First-principles data

amorphous In-Ga-Zn-O (In:Ga:Zn = 1:4:1), Zn atom (bonded to 4 O; 2.59 Å from the defect) at interstitial H (charge -1; as H on metal; nearest metals Ga at 1.7 Å, Zn at 1.9 Å, Zn at 2.6 Å, Ga at 3.1 Å and Ga at 3.3 Å) by LAK on r2SCAN geometries (remark: such values missed their lab check; a learned potential made the glass; usually not the lowest form at this charge) => ⁶⁷Zn NQCC (C_Q) 20.4 MHz
amorphous In-Ga-Zn-O (In:Ga:Zn = 1:2:1), Zn atom (bonded to 4 O at 1.89 to 2.24 Å), defect-free, quenched sample 8 by HSE06 on r2SCAN geometries (remark: such values missed their lab check; a learned potential made the glass) => ⁶⁷Zn NQCC (C_Q) 30.9 MHz
a-InGaZnO4 model prepared by cooling at 3 K/ps, Zn atom (neighbours O at 2.02, 2.04, 2.14 and 2.38 Å; H at 1.65 Å; nearest metal Ga at 2.82 Å; 1.65 Å from the defect) at an O vacancy with one H 2.3 Å away (charge -1; as H on metal; the missing O was bonded to 2 In and 1 Ga; the metals nearest to the vacant site are Ga at 1.4 Å, In at 1.8 Å, In at 2.2 Å, Ga at 3.3 Å and Zn at 3.5 Å) by DFT (r2SCAN) (remark: such values missed their lab check; a learned potential made the glass; metals trap two of the electrons, and in HSE06 such forms are almost never as stable as charge +1; the sign means little, as η is near 1) => ⁶⁷Zn NQCC (C_Q) -17.4 MHz, electric field gradient asymmetry parameter 0.94
amorphous In-Zn oxide (In:Zn = 2:1), Zn atom (bonded to 4 O at 1.95 to 2.07 Å), defect-free, quenched sample 4 by HSE06 on r2SCAN geometries (remark: such values missed their lab check; a learned potential made the glass) => ⁶⁷Zn NQCC (C_Q) 21.7 MHz
amorphous In-Ga-Zn-O (In:Ga:Zn = 1:3:6), Zn atom (bonded to 4 O at 1.94 to 2.06 Å), defect-free, quenched sample 6 by DFT (r2SCAN) (remark: such values missed their lab check; a learned potential made the glass) => ⁶⁷Zn NQCC (C_Q) 26.4 MHz, electric field gradient asymmetry parameter 0.47
amorphous In-Ga-Zn-O (In:Ga:Zn = 5:1:6), Zn atom (bonded to 5 O; 3.20 Å from the defect) at an O vacancy with one H 2.4 Å away (charge -1; as H on metal; the missing O was bonded to 1 In and 2 Zn; the metals nearest to the vacant site are Zn at 1.5 Å, Zn at 1.6 Å, In at 2.4 Å, Zn at 2.8 Å and Zn at 2.9 Å) by HSE06 on r2SCAN geometries (remark: such values missed their lab check; a learned potential made the glass; it may ionize in a larger cell; metals trap two of the electrons, and in HSE06 such forms are almost never as stable as charge +1) => ⁶⁷Zn NQCC (C_Q) 13.9 MHz
amorphous In-Zn-O with In:Zn = 1:1, Zn atom (bonded to 5 O at 2.00 to 2.32 Å), defect-free, quenched sample 6 by DFT (r2SCAN) (remark: such values missed their lab check; a learned potential made the glass) => ⁶⁷Zn NQCC (C_Q) -17.6 MHz, electric field gradient asymmetry parameter 0.47
amorphous Ga-Zn-O with Ga:Zn = 1:2, Zn atom (bonded to 4 O; 3.75 Å from the defect) at an O vacancy (charge 0; the missing O was bonded to 1 Ga and 3 Zn; nearest metals Zn at 1.4 Å, Zn at 1.8 Å, Zn at 1.8 Å, Ga at 3.2 Å and Zn at 3.2 Å) by HSE06 on r2SCAN geometries (remark: such values missed their lab check; a learned potential made the glass; includes a lasting rearrangement of the glass) => ⁶⁷Zn NQCC (C_Q) 34.3 MHz
amorphous Ga-Zn-O with Ga:Zn = 1:1, Zn atom (bonded to 4 O; 3.95 Å from the defect) at interstitial H (charge -1; as H on metal; nearest metals Zn at 1.7 Å, Zn at 1.8 Å, Zn at 2.3 Å, Zn at 2.4 Å and Zn at 2.7 Å) by LAK on r2SCAN geometries (remark: such values missed their lab check; a learned potential made the glass; usually not the lowest form at this charge; includes a lasting rearrangement of the glass) => ⁶⁷Zn NQCC (C_Q) 22.2 MHz
amorphous In-Zn-O with In:Zn = 1:2, Zn atom (bonded to 4 O; 3.86 Å from the defect) at an O vacancy (charge +2; the missing O was bonded to 1 In and 3 Zn; nearest metals Zn at 1.9 Å, Zn at 2.3 Å, In at 2.3 Å, Zn at 2.6 Å and Zn at 2.9 Å) by HSE06 on r2SCAN geometries (remark: such values missed their lab check; a learned potential made the glass) => ⁶⁷Zn NQCC (C_Q) 21.6 MHz
amorphous Ga-Zn-O with Ga:Zn = 2:1, Zn atom (bonded to 4 O; 2.49 Å from the defect) at an O vacancy holding two H (charge 0; as two H on metals; the missing O was bonded to 2 Ga and 1 Zn; nearest metals Ga at 1.7 Å, Ga at 1.9 Å, Zn at 2.0 Å, Zn at 3.0 Å and Ga at 3.1 Å) by LAK on r2SCAN geometries (remark: such values missed their lab check; a learned potential made the glass) => ⁶⁷Zn NQCC (C_Q) 27.9 MHz
amorphous In-Ga-Zn oxide (In:Ga:Zn = 2:1:3), Zn atom (bonded to 3 O; to 4 O without the defect; 1.66 Å from the defect) at an O vacancy holding one H (charge -1; as H on metal; the missing O was bonded to 1 In, 1 Ga and 1 Zn; nearest metals Zn at 1.7 Å, Ga at 1.7 Å, In at 2.3 Å, In at 2.8 Å and Zn at 3.2 Å) by HSE06 on r2SCAN geometries (remark: such values missed their lab check; a learned potential made the glass; it may ionize in a larger cell; metals trap two of the electrons, and in HSE06 such forms are almost never as stable as charge +1; the sign means little, as η is near 1) => ⁶⁷Zn NQCC (C_Q) 11.6 MHz
amorphous In-Ga-Zn-O (In:Ga:Zn = 2:1:2), Zn atom (bonded to 4 O and 1 H; to 5 O without the defect; 1.67 Å from the defect) at an O vacancy holding one H (charge -1; as H on metal; the missing O was bonded to 1 Ga and 3 Zn; nearest metals Zn at 1.7 Å, Ga at 2.1 Å, Zn at 2.5 Å, Zn at 2.8 Å and In at 2.8 Å) by HSE06 on r2SCAN geometries (remark: such values missed their lab check; a learned potential made the glass; it may ionize in a larger cell; metals trap two of the electrons, and in HSE06 such forms are almost never as stable as charge +1) => ⁶⁷Zn NQCC (C_Q) 25.6 MHz
amorphous In-Ga-Zn oxide (In:Ga:Zn = 3:1:1), Zn atom (bonded to 4 O; 2.45 Å from the defect) at interstitial H (charge +1; as a hydroxyl; nearest metals Zn at 2.3 Å, Zn at 2.5 Å, In at 2.6 Å, In at 2.8 Å and In at 2.8 Å) by LAK on r2SCAN geometries (remark: such values missed their lab check; a learned potential made the glass; includes a lasting rearrangement of the glass) => ⁶⁷Zn NQCC (C_Q) 24.1 MHz
amorphous Ga-Zn-O with Ga:Zn = 1:5, Zn atom (bonded to 4 O; 3.13 Å from the defect) at an O vacancy (charge 0; the missing O was bonded to 5 Zn; nearest metals Zn at 1.9 Å, Zn at 2.0 Å, Zn at 2.1 Å, Zn at 2.4 Å and Zn at 2.6 Å) by HSE06 on r2SCAN geometries (remark: such values missed their lab check; a learned potential made the glass) => ⁶⁷Zn NQCC (C_Q) 20.3 MHz
amorphous In-Zn-O with In:Zn = 1:5, Zn atom (bonded to 4 O; 3.24 Å from the defect) at an O vacancy holding one H (charge +1; as H on metal; the missing O was bonded to 2 In and 2 Zn; nearest metals Zn at 1.9 Å, In at 2.2 Å, In at 2.4 Å, Zn at 2.7 Å and Zn at 3.6 Å) by LAK on r2SCAN geometries (remark: such values missed their lab check; a learned potential made the glass) => ⁶⁷Zn NQCC (C_Q) -18.7 MHz
amorphous In-Ga-Zn oxide (In:Ga:Zn = 10:1:1), Zn atom (bonded to 4 O; 3.82 Å from the defect) at an O vacancy holding two H (charge +2; as one H on metal and a hydroxyl; the missing O was bonded to 3 In and 1 Ga; nearest metals Ga at 1.8 Å, In at 2.2 Å, In at 2.5 Å, In at 2.8 Å and In at 3.6 Å) by LAK on r2SCAN geometries (remark: such values missed their lab check; a learned potential made the glass; includes a lasting rearrangement of the glass) => ⁶⁷Zn NQCC (C_Q) 27.2 MHz
amorphous In-Zn oxide (In:Zn = 5:1), Zn atom (bonded to 4 O; 3.84 Å from the defect) at an O vacancy holding one H (charge -1; as H on metal; the missing O was bonded to 4 In; nearest metals In at 1.9 Å, In at 2.0 Å, In at 2.3 Å, In at 2.9 Å and Zn at 3.7 Å) by DFT (r2SCAN) (remark: such values missed their lab check; a learned potential made the glass; it may ionize in a larger cell; metals trap two of the electrons, and in HSE06 such forms are almost never as stable as charge +1) => ⁶⁷Zn NQCC (C_Q) 23.7 MHz, electric field gradient asymmetry parameter 0.61
amorphous In-Ga-Zn-O (In:Ga:Zn = 1:1:4), Zn atom (neighbours O at 2.07, 2.10, 2.13 and 2.27 Å; H at 1.67 Å; nearest metal In at 2.80 Å; 1.67 Å from the defect) at an O vacancy with one H 4.2 Å away (charge -1; as H on metal; the missing O was bonded to 1 In and 3 Zn; the metals nearest to the vacant site are Ga at 1.5 Å, In at 1.8 Å, Zn at 2.5 Å, Zn at 2.6 Å and Zn at 3.3 Å) by LAK on r2SCAN geometries (remark: such values missed their lab check; a learned potential made the glass; metals trap two of the electrons, and in HSE06 such forms are almost never as stable as charge +1) => ⁶⁷Zn NQCC (C_Q) -17.5 MHz, electric field gradient asymmetry parameter 0.76
amorphous In-Ga-Zn-O (In:Ga:Zn = 1:1:2), Zn atom (bonded to 4 O; 3.38 Å from the defect) at an O vacancy holding one H (charge +1; as H on metal; the missing O was bonded to 1 Ga and 2 Zn; nearest metals Ga at 1.9 Å, Zn at 1.9 Å, Zn at 2.5 Å, Ga at 3.3 Å and Zn at 3.4 Å) by LAK on r2SCAN geometries (remark: such values missed their lab check; a learned potential made the glass) => ⁶⁷Zn NQCC (C_Q) 34.1 MHz
amorphous Ga-Zn oxide (Ga:Zn = 5:1), Zn atom (bonded to 4 O; 3.79 Å from the defect) at an O vacancy holding one H (charge +1; as H on metal; the missing O was bonded to 2 Ga and 1 Zn; nearest metals Ga at 1.8 Å, Ga at 2.2 Å, Zn at 2.4 Å, Ga at 2.9 Å and Ga at 3.1 Å) by DFT (r2SCAN) (remark: such values missed their lab check; a learned potential made the glass) => ⁶⁷Zn NQCC (C_Q) -19.8 MHz, electric field gradient asymmetry parameter 0.05
amorphous In-Ga-Zn-O (In:Ga:Zn = 2:3:1), Zn atom (bonded to 5 O; 3.20 Å from the defect) at interstitial H (charge -1; as a hydroxyl; nearest metals Zn at 2.3 Å, Ga at 2.5 Å, In at 2.7 Å, In at 3.0 Å and Ga at 3.1 Å) by HSE06 on r2SCAN geometries (remark: such values missed their lab check; a learned potential made the glass; it may ionize in a larger cell; metals trap two of the electrons, and in HSE06 such forms are almost never as stable as charge +1; includes a lasting rearrangement of the glass) => ⁶⁷Zn NQCC (C_Q) -9.9 MHz
amorphous In-Zn-O with In:Zn = 1:3, Zn atom (bonded to 5 O; 3.37 Å from the defect) at interstitial H (charge -1; as H on metal; nearest metals Zn at 1.6 Å, Zn at 1.7 Å, Zn at 2.0 Å, Zn at 2.6 Å and Zn at 3.4 Å) by LAK on r2SCAN geometries (remark: such values missed their lab check; a learned potential made the glass; usually not the lowest form at this charge) => ⁶⁷Zn NQCC (C_Q) 16.2 MHz